Calculated properties

## baddeleyite-type TiO2 (P21/c)
HSE06, of the electrons alone, at long wavelengths results
birefringence magnitude: 0.100
n: 2.461
experiment: TiO2 (anatase, I41/amd): refractive index 2.55 (visible); TiO2 (rutile, P42/mnm): size of the birefringence 0.287 (at 589 nm)

## CaB2O4 (Pbcn)
r²SCAN, of the electrons alone, at long wavelengths results
birefringence magnitude: 0.128
n: 1.651

## Nb2Ti2Zn2MgO12 (R-3)
HSE06, of the electrons alone, at long wavelengths results
birefringence magnitude: 0.310
n: 2.135

## MgAl2TiN4 (Pmn21)
r²SCAN, of the electrons alone, at long wavelengths results
birefringence magnitude: 0.092
n: 2.261

## zinc-blende Ge0.5Si0.5
HSE06+D3, of the electrons alone, at long wavelengths results
birefringence magnitude: 0.000
n: 3.475

## Li4Al3Ge3Nb5O25 (P1)
r²SCAN, of the electrons alone, at long wavelengths results
birefringence magnitude: 0.052
n: 2.063

## AlGaCdSiAs4 (P-421m)
r²SCANh, of the electrons alone, at long wavelengths results
birefringence magnitude: 0.015
n: 3.146

## AlLiO2 (Ia-3d)
r²SCAN, of the electrons alone, at long wavelengths results
birefringence magnitude: 0.000
n: 1.534
experiment: AlLiO2 (phase not stated): refractive index 1.624 (at 589 nm, in the basal plane)